DD-RSH-CAM gives InLaSe3 in Pnma, no. 62 a computed band gap E_g of 1.81 eV.